Simulation summary

r2SCAN, against HSE06's band edges gives Ru_Ge in α-Ga4GeO8 (C2/m, monoclinic) a position of the defect's donor level below E_CBM of 2.48 eV, an acceptor energy level E_A measured from the top of the valence band of 3.67 eV and an energy separation between the deepest defect level and the nearest band edge of 1.77 eV. r2SCAN, against HSE06's band edges predicts that Be_i in monoclinic LaNb7O12 (P2_1/c, monoclinic) has a position of the defect's donor level below E_CBM of 0.05 eV and an energy separation between the deepest defect level and the nearest band edge of 0.06 eV. r2SCAN, against HSE06's band edges predicts that S_i in rhombohedral Ba3Mo2O9 (R-3c, rhombohedral) has a position of the defect's donor level below E_CBM of 1.63 eV and an acceptor energy level E_A measured from the top of the valence band of 3.11 eV. r2SCAN, against HSE06's band edges gives Ca_Sc in orthorhombic Ba5O14Sc6 (Cmc2_1, orthorhombic) a position of the defect's donor level below E_CBM of 3.53 eV, an acceptor energy level E_A measured from the top of the valence band of 1.53 eV and an energy separation between the deepest defect level and the nearest band edge of 1.53 eV. r2SCAN+rVV10, against HSE06's band edges gives Pb_Bi in tetragonal BaBiFMg (P4/nmm, tetragonal) a position of the defect's donor level below E_CBM of 1.34 eV, an acceptor energy level E_A measured from the top of the valence band of 0.35 eV and an energy separation between the deepest defect level and the nearest band edge of 0.35 eV. r2SCAN, against HSE06's band edges gives H_i in monoclinic As2BaO6 (C2/c, monoclinic) a position of the defect's donor level below E_CBM of 1.58 eV, an energy separation between the deepest defect level and the nearest band edge of 1.58 eV, an acceptor energy level E_A measured from the top of the valence band of 3.42 eV and a ΔE_form(H_i, q = +1) at the VBM of -2.38 eV. r2SCAN, against HSE06's band edges predicts that In-site vanadium in ZB indium phosphide has a position of the defect's donor level below E_CBM of 1.27 eV and an energy separation between the deepest defect level and the nearest band edge of 0.08 eV. r2SCAN, against HSE06's band edges predicts that Co on Ga's site in ZnInGaO4 (R3m) has a position of the defect's donor level below E_CBM of 1.83 eV, an acceptor energy level E_A measured from the top of the valence band of 2.48 eV, an energy separation between the deepest defect level and the nearest band edge of 1.18 eV, a defect PL peak position of 0.76 eV and a classical carrier capture barrier ΔE_b of 0.13 eV. r2SCAN, against HSE06's band edges predicts that C_i in wurtzite cadmium selenide (P6_3mc, hexagonal) has a position of the defect's donor level below E_CBM of 0.28 eV and an energy separation between the deepest defect level and the nearest band edge of 0.38 eV. r2SCAN, against HSE06's band edges gives Ag_i in monoclinic Mo2O9Zn3 (P2_1/m, monoclinic) a position of the defect's donor level below E_CBM of 0.69 eV, an energy separation between the deepest defect level and the nearest band edge of 0.69 eV and an acceptor energy level E_A measured from the top of the valence band of 3.97 eV. r2SCAN, against HSE06's band edges gives F_i in orthorhombic germanium monoxide (GeO) (P2_12_12_1, orthorhombic) a position of the defect's donor level below E_CBM of 0.96 eV, an acceptor energy level E_A measured from the top of the valence band of 0.68 eV and an energy separation between the deepest defect level and the nearest band edge of 0.68 eV. a hydrogen-like model (on r2SCAN's band mass) predicts that S_i in triclinic In4O12Sn3 (P-1, triclinic) (remark: a hydrogen-like estimate) has a position of the defect's donor level below E_CBM of 0.01 eV. a hydrogen-like model (on r2SCAN's band mass) predicts that Al_i in orthorhombic GeMg2N4Sn (Pmn2_1, orthorhombic) (remark: a hydrogen-like estimate) has a position of the defect's donor level below E_CBM of 0.03 eV. a hydrogen-like model (on r2SCAN+rVV10's band mass) predicts that P_i in CuAu-ordered In0.5Ga0.5Sb (remark: a hydrogen-like estimate) has a position of the defect's donor level below E_CBM of 0.00 eV and an energy separation between the deepest defect level and the nearest band edge of 0.00 eV. r2SCAN+rVV10, against HSE06's band edges predicts that Ni_i in tetragonal CdSb2 (I4_122, tetragonal) has a position of the defect's donor level below E_CBM of 0.25 eV and an energy separation between the deepest defect level and the nearest band edge of 0.16 eV. r2SCAN, against HSE06's band edges predicts that N_i in orthorhombic AsMgPSi (I2_12_12_1, orthorhombic) has a position of the defect's donor level below E_CBM of 1.44 eV, an acceptor energy level E_A measured from the top of the valence band of 1.41 eV and an energy separation between the deepest defect level and the nearest band edge of 0.48 eV. r2SCAN, against HSE06's band edges gives V on Zr's site in PbZrO3 (Pbam) a position of the defect's donor level below E_CBM of 1.95 eV, an acceptor energy level E_A measured from the top of the valence band of 2.36 eV, an energy separation between the deepest defect level and the nearest band edge of 1.91 eV, a defect PL peak position of 0.92 eV and a classical carrier capture barrier ΔE_b of 0.21 eV. a hydrogen-like model (on r2SCAN's band mass) gives Br_i in tetragonal As4BeGe2Zn (I-42m, tetragonal) (remark: a hydrogen-like estimate) a position of the defect's donor level below E_CBM of 0.01 eV and an energy separation between the deepest defect level and the nearest band edge of 0.01 eV. r2SCAN, against HSE06's band edges predicts that N_O in orthorhombic silica (SiO2) (Ibam, orthorhombic) has a position of the defect's donor level below E_CBM of 6.44 eV, a N defect level depth (deepest level) of 3.64 eV and an acceptor energy level E_A measured from the top of the valence band of 3.64 eV. r2SCAN+rVV10, against HSE06's band edges predicts that Si_Te in rhombohedral ordered MgTe0.5Se0.5 (R3m, rhombohedral) has a position of the defect's donor level below E_CBM of 2.03 eV, an acceptor energy level E_A measured from the top of the valence band of 1.72 eV and an energy separation between the deepest defect level and the nearest band edge of 0.91 eV. r2SCAN, against HSE06's band edges gives Cs_Ba in orthorhombic Ba3O4Sn (Pmn2_1, orthorhombic) a position of the defect's donor level below E_CBM of 2.16 eV, an acceptor energy level E_A measured from the top of the valence band of 0.86 eV and an energy separation between the deepest defect level and the nearest band edge of 0.86 eV. r2SCAN, against HSE06's band edges predicts that B_Si in pyrochlore scandium disilicate (Fd-3m, cubic) has a position of the defect's donor level below E_CBM of 4.19 eV, an energy separation between the deepest defect level and the nearest band edge of 1.49 eV, an acceptor energy level E_A measured from the top of the valence band of 1.49 eV, a classical carrier capture barrier ΔE_b of 2.08 eV and an acceptor-related emission peak energy of 3.10 eV. a hydrogen-like model (on r2SCAN+rVV10's band mass) gives Tl_i in monoclinic AsCd2Sb3Sn2 (C2, monoclinic) (remark: a hydrogen-like estimate) a position of the defect's donor level below E_CBM of 0.00 eV and an energy separation between the deepest defect level and the nearest band edge of 0.00 eV. r2SCAN, against HSE06's band edges predicts that Mg on Bi's site in Ba2Bi2O5 (P21/c) has a position of the defect's donor level below E_CBM of 2.18 eV, an energy separation between the deepest defect level and the nearest band edge of 0.76 eV and an ionisation energy of the Mg acceptor (E_A − E_VBM) of 0.76 eV.